Calculations on Ca2Ni3CuSi2 (space group P3m1) with HISS yield a density of electronic states g(E) within roughly 0.4 eV on either side of the Fermi level of 0.354 states/eV per atom.
Calculations on anti-CdI2-type dititanium oxide (space group P-3m1) with PBEsol+SOC yield a density of electronic states g(E) within roughly 0.4 eV on either side of the Fermi level of 0.431 states/eV per atom.
Calculations on a neutral vacant In site (VIn) in Ir6InAl (space group P4/mmm) (simulation box of 32 atoms) with r²SCAN yield a density of electronic states g(E) within roughly 0.4 eV on either side of the Fermi level of 0.930 states/eV per atom.
Calculations on Sn substituting for Si (site 2 of 3) in YFe6Si6 (space group P6/mmm) (1 in 18) with r²SCAN yield a density of electronic states g(E) within roughly 0.4 eV on either side of the Fermi level of 0.461 states/eV per atom, a spin polarization P close to the Fermi level of -16.75 %, a net spin magnetic moment per cell of 36.64 μB and a highest spin magnetic moment among all atomic sites of 2.286 μB.
With r2SCAN+rVV10, we obtain for neutral C in an interstitial position (C_i) in V5Co (space group Cmmm) (simulation box of 36 atoms) a density of electronic states g(E) within roughly 0.4 eV on either side of the Fermi level of 0.979 states/eV per atom.
With vdW-DF3-opt2, we obtain for Ir3RhSn2 (space group Pmn2_1) a density of electronic states g(E) within roughly 0.4 eV on either side of the Fermi level of 0.613 states/eV per atom.
Calculations on Ga substituting for Zn (next to 1 Ni, 7 Rh and 6 Zn) in Rh2NiZn3 (space group P-3m1) (1 in 18) with r2SCAN+rVV10 yield a density of electronic states g(E) within roughly 0.4 eV on either side of the Fermi level of 0.381 states/eV per atom.
Calculations on a substitutional Nb impurity at the Hf site (NbHf) (12-fold site) in Hf6GeAs2 (space group P31m) (site fraction 1/18) with rev-vdW-DF2 yield a density of electronic states g(E) within roughly 0.4 eV on either side of the Fermi level of 0.542 states/eV per atom.